DFT results

Crystal & Space group & lab value & Method & Formation energy [eV per atom] \\
\hline
Mn2Si2O7 & Cm & - & r2SCAN+U+rVV10 & -2.56 \\
HgCdSe$_{2}$ & P3$_{2}$21 & - & r²SCAN & -0.47 \\
Ca$_{2}$MnCl$_{6}$ & C2/m & - & r2SCAN+U & -2.34 \\
Yb$_{2}$FeAl$_{3}$ & R$\bar{3}$m & - & r²SCAN & -0.37 \\
MgMn4Te5 & C2221 & - & r2SCAN+rVV10 & -0.63 \\
NbON & P2$_{1}$/c & - & HSE06 & -1.78 \\
LiVFeSi & F$\bar{4}$3m & - & GGA-PBE & -0.43 \\
FeCl$_{3}$ & Im$\bar{3}$ & FeCl3 (BiI3 type, R-3): formation enthalpy = -1.035 eV/atom (298 K) & r2SCAN+U+rVV10 & -0.95 \\
Ti$_{3}$ZnN & Pm$\bar{3}$m & - & r²SCAN & -0.98 \\
Er$_{3}$Ni$_{2}$Al$_{2}$Si$_{2}$ & Amm2 & - & GGA-PBEsol & -0.77 \\
TiHgB & Cmcm & - & GGA-PBE & -0.46 \\
Sr$_{2}$PtN$_{2}$ & I4/mmm & - & r²SCAN & -0.76 \\